DFT results

Task: estimate the r2SCAN+rVV10 result for Fe at an interstitial site in rhombohedral MoS₂.
Answer: Bader charge of the Fe atom in charge state +2 1.14 e, Bader charge of the Fe atom in charge state +1 0.92 e, Bader charge of the Fe atom in charge state 0 0.72 e, Bader charge of the Fe atom in charge state -1 0.62 e and Bader charge of the Fe atom in charge state -2 0.53 e